Task: estimate the r2SCAN with semicore states result for an O atom (bonded to 2 In and 1 Ga at 1.87 to 2.23 Å) in a-In–Ga–Zn–O with cation ratio In:Ga:Zn = 3:1:2 (defect-free, melt-quenched sample 3) (remark: such values missed their lab check; a learned potential made the glass).
Answer: quadrupole coupling C_Q of ¹⁷O 5.13 MHz

Task: estimate the HSE06 on r2SCAN geometries result for an O atom (bonded to 2 In and 1 Ga; to 2 In, 1 Ga and 1 Zn without the defect; 3.10 Å from the defect) at an O vacancy (charge +2; the missing O was bonded to 2 Ga and 1 Zn; nearest metals Zn at 1.7 Å, Ga at 2.6 Å, Ga at 2.8 Å, Ga at 3.6 Å and Ga at 3.7 Å) in amorphous InGaZnO4 of low density (5.24 g/cm³) (remark: such values missed their lab check; a learned potential made the glass; includes a lasting rearrangement of the glass).
Answer: quadrupole coupling C_Q of ¹⁷O 5.41 MHz